Computed values

Cd3ZnSe4 (P-43m), temperature: 300, mass of: Zn, mass: 112.4
functional: Boltzmann equation in r2SCAN+rVV10, with Zn's mass set to 112.4
share of κ_lat due to interband phonon tunnelling at 300 K (r2SCAN, Boltzmann equation, mass substitution on one element): 2.26 %
four-phonon contribution to the total scattering rate of heat-carrying phonons at 300 K with one element's mass modified (BTE, r2SCAN): 33.9 %
Λ50 at 300 K (phonon BTE, r2SCAN, mass of one element changed): 125.5 nm
a-axis lattice thermal conductivity κ_lat at 300 K with mass substitution on one element (r2SCAN, phonon BTE): 6.05 W/mK
phonon thermal conductivity along the b axis at T = 300 K from r²SCAN Boltzmann transport calculations with the mass of one atomic species modified: 6.05 W/mK
phonon thermal conductivity in the c direction at 300 K from the BTE with r2SCAN force constants and one element assigned a different mass: 6.05 W/mK

MnFeGa2 (I4/mmm)
functional: r2SCAN+rVV10
volumetric mass density: 7.82 g/cm³
energy relative to competing phases: 10 meV atom⁻¹
cohesive energy Ec: 3.81 eV/atom
D(EF): 0.50 per eV per atom

Mg2CdO3 (Immm)
functional: HSE06
computed lowest direct bandgap: 4.16 eV

CsAlTiO4 (Imm2)
functional: r²SCAN
volume per atom: 18.4 Å³/atom

HfZrC2 (P4/mmm), (110) surface plane
functional: r²SCAN
work function φ: 4.14 eV

LiTbSb2 (P4/nmm)
functional: r²SCAN
volume per atom: 24.5 Å³/atom

defect chalcopyrite CdAl2Se4 (I-4)
functional: Boltzmann equation in r2SCAN+rVV10
coherence fraction κC/(κP + κC) at 300 K from r2SCAN BTE calculations: 1.12 %
max-to-min anisotropy ratio of the phonon thermal conductivity at 300 K from r²SCAN BTE calculations: 1.03
worst-direction phonon thermal conductivity kph at 300 K (Boltzmann transport, r2SCAN): 4.71 W/mK
mean relative spectral width of the phonon modes at 300 K from Boltzmann transport theory at the r²SCAN level: 1.02 %
average κL at 300 K (BTE, r2SCAN): 4.76 W/mK

Sr2CuGeSi2 (Fmmm), (011) surface plane
functional: r²SCAN
surface energy per unit area: 1.01 J/m^2

Y3Rh2Au3 (P4/mmm)
functional: r²SCAN
computed VBM–CBM gap: 0.00 eV

ZrGe2O6 (Pbcn)
functional: HSE06
computed lowest direct bandgap: 4.87 eV
computed Eg^SOC: 4.87 eV

Ba2YGaTe5 (Cmc21)
functional: r2SCAN with spin-orbit coupling
r2SCAN spin splitting at the conduction band minimum: 13 meV
linear-in-k spin-splitting parameter of the conduction band edge from r²SCAN: 0.65 eV Å
Rashba contribution to the spin texture at the conduction band edge (r2SCAN): 81 %
r²SCAN single-axis weight of the spin polarisation at the bottom of the conduction band: 89 %
overall proportion of CBM spin polarization along one axis from r2SCAN: 89 %
valence-band-edge valley splitting calculated with r²SCAN: 0.000 meV

AgCu3V4O12 (Im-3)
functional: r2SCAN+U
bulk modulus K: 225 GPa

1T-TiTe2
functional: r2SCAN+D4
spin polarization of the current (negative for minority spin): 0.00 %
root-mean-square Fermi speed ⟨v_F²⟩^(1/2): 4.10 10⁵ m/s
Drude plasma frequency for E ∥ a: 2.96 eV
Drude plasma frequency for E ∥ b: 2.96 eV
Drude plasma frequency for E ∥ c: 1.63 eV
smallest principal plasma frequency: 1.63 eV

MgNiGe (Pnma)
functional: r²SCAN
G: 46 GPa
modulus of elasticity in tension: 120 GPa

Ag2PbF8 (C2/m), (010) surface plane
functional: r2SCAN+rVV10
surface energy per unit area: 0.36 J/m^2

CsSnSe3 (P-1)
functional: r2SCAN+rVV10
volumetric mass density: 4.80 g/cm³
energy relative to competing phases: -15 meV atom⁻¹
cohesive energy Ec: 3.29 eV/atom
experiment: density = 4.762 g/cm³ (triclinic, single crystal, X-ray density)

Hg2InBi5 (Cm), (22-1) surface
functional: r2SCAN+rVV10
surface energy per unit area: 0.46 J/m^2

ReAlGe (P4/nmm)
functional: r2SCAN+rVV10 with the gap of HSE06, with independent particles
k (film, λ = 633 nm): 0.40
real part of the film's complex refractive index at 633 nm: 4.41

MoPt3 (Pmmn), (021) surface
functional: r²SCAN
surface energy per unit area: 2.09 J/m^2

CaB2C6 (P6/mmm)
functional: r2SCAN+rVV10
volumetric mass density: 2.17 g/cm³
energy relative to competing phases: 38 meV atom⁻¹
cohesive energy Ec: 6.99 eV/atom
D(EF): 0.04 per eV per atom

Tc3Fe13 (Amm2), (001) surface plane
functional: r²SCAN
surface energy per unit area: 2.67 J/m^2

Sr3Ag4Sb4 (Immm)
functional: r²SCAN
net magnetic moment μ: 0.00 μB per atom

Ba2PdIn3 (Cm)
functional: anisotropic Eliashberg theory in r2SCAN
Tc (anisotropic Eliashberg, r2SCAN, any SOC correction included): 0.0 K

sulvanite Cu3NbTe4
functional: r²SCAN
r2SCAN-calculated ε_inf: 8.97

α-Sr2V2O7
functional: HSE06
ε(0): 11.1

Mo2O3 (R-3c)
functional: r²SCAN
remark: without scattering by electrons
κ_lat along the a axis at 300 K from the phonon Boltzmann equation in r2SCAN: 34.46 W/mK
lattice contribution to the thermal conductivity along b at 300 K (Boltzmann transport, r2SCAN meta-GGA): 34.46 W/mK
lattice thermal conductivity along the c axis at 300 K (BTE, r2SCAN): 48.44 W/mK
directionally averaged lattice thermal conductivity κl at 300 K for a monoisotopic composition (Peierls–Boltzmann equation, r2SCAN): 43.77 W/mK
κL along the highest-κ direction at 300 K (r2SCAN, BTE): 48.44 W/mK

chalcopyrite ZnSiP2 (I-42d)
functional: r2SCANh
volume per atom: 18.9 Å³/atom

Ni3Bi2S2 (C2/m)
functional: r2SCAN+rVV10, from the Fermi surface
⟨ωp⟩: 3.79 eV

Cu2CdSiTe4 (Pmn21)
functional: r2SCAN+rVV10
volume per atom: 27.6 Å³/atom

CaZn2P2 (P-3m1)
functional: an optimally tuned hybrid with spin-orbit coupling
computed VBM–CBM gap: 1.52 eV

Be2Ge2AsP3 (C2)
functional: HSE06
computed VBM–CBM gap: 1.48 eV

YGeTe3 (R-3)
functional: HSE06+D3
HSE06 maximum zone-center phonon frequency without the non-analytical term correction: 305 cm⁻¹
HSE06 IR intensity ratio I_max/ΣI: 67 %
HSE06 IIR of the most intense line: 519 km/mol per formula unit
volume-normalized sum of all IR mode intensities calculated with HSE06: 4.94 km/mol per Å³
wavenumber of the most intense infrared band calculated with HSE06: 147 cm⁻¹